First-principles data

According to HSE, Cr5CuS8 in F-43m, #216 has a theoretical band gap of 0.0 eV.
At the r²SCAN+rVV10 level, Tl2PdI4 in P4/mmm shows a hole mass (in the ab plane) of 0.75 m_e and a hole mass (along c) of 0.35 m_e.
At the r²SCAN+rVV10 level, TiSbTe4 in C2/m, #12 shows an elastic constant (C44) of 28.0 GPa, an elastic constant (C55) of 19.6 GPa, an elastic constant (C66) of 8.0 GPa, an elastic constant (C15) of -14.7 GPa, an elastic constant (C25) of 3.6 GPa and an elastic constant (C35) of -14.3 GPa.
According to r²SCAN, Cu3Rh4 in I4/mmm, #139 (remark: metallic, and in good metals electrons carry most of the heat) has a bulk over shear modulus of 2.32, a longitudinal sound speed of 5.51 km/s, a transverse sound speed of 2.89 km/s, a mean sound speed of 3.23 km/s, a Debye temperature of 410 K and a minimum lattice thermal conductivity of 1.1 W/(m K).
Experiment gives NaClO4·H2O (C2/c) a density of 2020 kg/m³ (298 K). According to r²SCAN, NaClO4·H2O in C2/c, #15 has an energy above hull of 46 meV/atom, a cohesive energy of 3.14 eV/atom and a density of 2.15 g/cm³.
At the r²SCAN level, AgCu3Sr2As4 in P-4m2, #115 shows a colour CIELAB (L*) of 63, a colour CIELAB (a*) of -1, a colour CIELAB (b*) of -5 and a colour CIELAB (C*) of 5.
According to r²SCAN, the 121Sb Mössbauer resonance in Mg4Sb2N in I4/mmm, #139 has an isomer shift against InSb (Sb) of 0.50 mm/s, a quadrupole coupling (Sb) of 1.23 mm/s, a field gradient Vzz (Sb) of -2.81 ×10²¹ V/m² and a field gradient's asymmetry (Sb) of 0.00.
According to r²SCAN, Be3LaAs3 in Pnma, #62 has a nearest neighbours (Be–As) of 2.27 Å and a nearest neighbours (La–As) of 3.04 Å.
At the r²SCAN level, In5Ag5Mg2 in Pmmm, #47 shows a colour CIELAB (L*) of 91, a colour CIELAB (a*) of -1, a colour CIELAB (b*) of 0.00 and a colour CIELAB (C*) of 1.
According to r²SCAN+U, V2Y2O7 in P-1, #2 has an electron mass (at 12° from a) of 4.5 m_e, an electron mass (at 6° from [01−1]) of 9.7 m_e and an electron mass (at 14° from [1−1−1]) of 13 m_e.
At the r²SCAN+U level, PuLiKCl6 in P-31c, #163 shows an energy above hull of 0.0 meV/atom and a density of 3.10 g/cm³.
According to r²SCAN, Co8Nb in I4/mmm, #139 has a volume of 11 Å³ per atom.
At the r²SCAN level, BaCuSi in P213 shows an elastic constant (C11) of 83.9 GPa, an elastic constant (C12) of 40.4 GPa and an elastic constant (C44) of 29.0 GPa.
According to r²SCAN+U, PaCrO4 in Pbcn, #60 has a mean Bader charge (Cr) of 1.89 e, a mean Bader charge (Pa) of 3.04 e and a mean Bader charge (O) of -1.23 e.
According to r²SCAN+U, Sr2MnB2O6 in C2/m, #12 has a shear modulus of 48.9 GPa, a Young's modulus of 127 GPa, a Poisson ratio of 0.30, a density of 4.44 g/cm³, a hydrostatic bulk modulus of 103 GPa and a universal anisotropy index of 1.3.
According to r²SCAN, MnAu6Sn in P4/mmm has a plasma frequency of 5.38 eV, a rms Fermi velocity of 7.64 ×10⁵ m/s, a resistivity times mean free path of 13.6 ×10⁻¹⁶ Ω m², a lowest plasma frequency of 4.99 eV, a highest plasma frequency of 5.57 eV and a resistivity times mean free path along best axis of 12.8 ×10⁻¹⁶ Ω m².
At the r²SCAN+rVV10 level, ScCeSb in I4/mmm, #139 shows a states at the Fermi level per eV per atom of its element (Ce 5d) of 0.57, a states at the Fermi level per eV per atom of its element (Ce 4f) of 0.38, a states at the Fermi level per eV per atom of its element (Sc 3d) of 0.80, a states at the Fermi level per eV per atom of its element (Sb 5s) of 0.006 and a states at the Fermi level per eV per atom of its element (Sb 5p) of 0.053.
At the r²SCAN level, GaAg4Ca5 in P4/mmm, #123 shows an interband ε2 (0.5 eV) of 58, an interband ε2 (0.75 eV) of 25, an interband ε2 (1 eV) of 9.4, an interband ε2 (1.25 eV) of 6.2, an interband ε2 (1.5 eV) of 7.6 and an interband ε2 (2 eV) of 6.8.
At the r²SCAN level, Au2PdY8 in C2/m, #12 shows a nearest neighbours (Y–Au) of 2.86 Å and a nearest neighbours (Y–Pd) of 2.96 Å.
At the r²SCAN shifted to the HSE06 gap level, BaZnSe2O6 in P2_1/c, #14 shows a refractive index at 589 nm (at 33° from c) of 1.81, a refractive index at 589 nm (along b) of 1.82 and a refractive index at 589 nm (at 30° from a) of 1.87.
At the r²SCAN level, Ga4Pr9 in I4/m, #87 shows a width of hyperbolic range of 0.00 eV and a mean interband ε2 from 800 to 2500 nm of 36.
At the r²SCAN+U+rVV10 level, Mn2TlRb3Cl9 in P-3m1, #164 shows a nearest neighbours (Mn–Cl) of 2.47 Å, a nearest neighbours (Tl–Cl) of 2.76 Å and a nearest neighbours (Rb–Cl) of 3.61 Å.
According to r²SCAN, NbHfAs2Te2 in Imm2, #44 has a unscreened plasma energy of free electrons of 3.68 eV, a least unscreened plasma energy over polarisations of 2.31 eV, a lowest plasmon of 18.97 eV, a sunlight absorbed by an opaque piece of 54 %, a daylight through a 10 nm film of 27 % and a width of hyperbolic range of 0.50 eV.
According to r²SCAN, Bi2RuTi6 in P-62m, #189 has a theoretical band gap with spin-orbit coupling of 0.00 eV.